| compound | system | theory | remark | result |
|---|---|---|---|---|
| Mo impurity at the (10-12) symmetric tilt boundary with [1-210] tilt axis in hexagonal close-packed Ru | most stable site, solute coverage of 1 atom per 0.69 nm² | r²SCAN | - | shortest Mo-Ru distance from the solute 2.59 Å; Bader charge of the Mo solute 0.84 e; Voronoi volume of the Mo solute 14.9 Å³ |
| Mo at the coincidence interface of Ru(0001) with Al-terminated α-Al2O3(0001) | ground-state solute site, one solute per 0.76 nm² of interface, lattice-matched at 3:1 surface cells with a 30° twist, Al2O3 strained by -1.6% and -1.6% | r²SCAN | an idealized interface, with no sites tried inside the Al2O3 | shortest Mo-Ru distance from the solute 2.61 Å; Voronoi volume of the Mo solute 13.6 Å³ |
| Mo substituting for Al at the Σ3 (111)[1-10] symmetric tilt grain boundary in RuAl with the CsCl structure | most stable site, solute coverage of 1 atom per 0.62 nm² | r²SCAN | - | shortest Mo-Ru distance from the solute 2.51 Å; shortest Mo-Al distance from the solute 3.01 Å; Bader charge of the Mo solute 0.84 e; Hirshfeld magnetic moment of the Mo solute 0.00 μB; Voronoi volume of the Mo solute 14.6 Å³ |